HfTi3O8 in C2/m was studied in GW (G0W0 from PBEsol), where its calculated smallest direct gap equals 3.363 eV. In₂AlAs₂Sb in P3m1 (at p = 3 GPa) was studied in DFT (PBEsol), where its volume equals 27 Å³/atom. Within GFN1-xTB (tight binding), TiSSe in P-6m2 (P-6m2 order with 0% unlike pairs) (remark: doubtful: it relaxed to a cell whose proportions differ from the given one's by over 8%) is found to have a density of states within about 0.4 eV of the Fermi level of 0.870 states/eV per atom. SrMnCO₂ in Pmmm (uniaxially strained by +2% along [100]) was studied in DFT (PBEsol), where its lattice constant a equals 3.765 Å, its lattice constant b equals 3.862 Å, its lattice constant c equals 3.935 Å, its density equals 5.414 g/cm³, its mean distance to the nearest neighbour equals 2.072 Å and its shortest distance from O to its first shell of neighbours equals 1.931 Å.